Calculated properties

Calculations on monoclinic ZnSiO3 [C2/m] with vdW-DF yield an electron band mass of 0.37 m0. Calculations on monoclinic Ga4SiO8 [C2/m] (at 1.5 GPa) with r2SCAN meta-GGA yield an electron band mass of 0.32 m0. Calculations on tetragonal SrSe2 [I4/mmm] with WC (remark: doubtful: the gap is so narrow that the bands may be inverted) yield an electron band mass of 0.27 m0. Calculations on tetragonal Tl2CdTiTe4 [I-42m] with GLLB-SC yield an electron band mass of 0.35 m0. With RPBE, we obtain for Al6P2AsSb3 [Pmm2] an electron band mass of 0.28 m0. Calculations on rhombohedral NaCrSe2 [R-3m] (+1.5% uniaxial strain along [1-100]) with PBEsol+U (remark: doubtful) yield an electron band mass of 0.33 m0. With r2SCAN meta-GGA, we obtain for tetragonal CsKHCl [P4mm] an electron band mass of 0.90 m0. With DFT (PBEsol), we obtain for rhombohedral InGa2AlO6 [R3] (-1% uniaxial strain along [11-20]) an electron band mass of 0.25 m0. With DFT (PBE), we obtain for monoclinic ZnSn2CdO4 [Cm] (on the lattice of ZnSn2GeO4) an electron band mass of 0.24 m0. Calculations on monoclinic ordered Al0.5Ga0.5N [Cm] with DFT (PBEsol) yield an electron band mass of 0.24 m0. With DFT (PBE), we obtain for La2YAl3O9 [P-3m1] (-0.8% uniaxial strain along [11-20]) an electron band mass of 0.54 m0. Calculations on trigonal SnSSe [P3m1] with PBE+D3(BJ) yield an electron band mass of 0.31 m0. Calculations on cubic La2Mn2O7 [Fd-3m] (on the lattice of Y2Mn2O7) with DFT (PBEsol) yield an electron band mass of 0.63 m0. With DFT (PBE), we obtain for tetragonal HfSiO4 [I41md] an electron band mass of 0.49 m0. Calculations on Ga2TiO5 [C2/c] with optB88-vdW yield an electron band mass of 1.16 m0. With DFT (PBEsol), we obtain for half-Heusler HfPtGe [F-43m] an electron band mass of 1.00 m0.